Simulation summary

DFT-PBE gives SrZn2Ge2 (I4/mmm) (-1% biaxial strain in the (001) plane) a density of states N(E) averaged over approximately E$_{F}$ ± 0.2 eV of 0.271 states/eV per atom, a total energy per atom referenced to zero strain of 1.292 meV/atom and a mean in-plane stress σ$_{∥}$ (positive = tensile) of -0.901 GPa. PBE+U gives orthorhombic RbFeTa$_{2}$O$_{7}$ (Pmc2$_{1}$) a formation energy per atom of -2.77 eV per atom. PBE+U gives hexagonal CaEu$_{2}$Ga$_{3}$Si$_{3}$ (P6$_{3}$/mmc) a cell parameter a of 4.179 Å and a lattice constant c of 27.17 Å. PBEsol+U gives MnCr2O4 (F-43m) (+2% biaxial strain in the (001) plane) a largest on-site spin moment of 4.567 Bohr magnetons. DFT (r2SCAN) predicts that trigonal In$_{2}$AlAsSb$_{2}$ (P3m1) (+1% biaxial strain in the (0001) plane) has a cell parameter a of 4.488 Å, a lattice constant c of 10.83 Å, a ρ$_{calc}$ of 5.054 g/cm3, an average nearest-neighbor distance of 2.676 Å, a shortest center-to-vertex distance in the Al coordination polyhedron of 2.669 Å and a d$_{max}$ from Al to its first coordination shell of 2.720 Å. PET-OMat-S (machine-learned potential) gives CuInSe2 (P-4m2) (-2% biaxial strain in the (001) plane) a wavenumber of the lowest-lying optical phonon at the Brillouin zone centre (negative if imaginary) of 48.38 1/cm. TPSS gives Pb2TiSnO6 (P4mm) an orientationally averaged effective hole mass (harmonic average) of 0.647 m₀. mBJ gives wurtz-stannite Li$_{2}$CdSnS$_{4}$ an average electron effective mass of 0.42 m₀.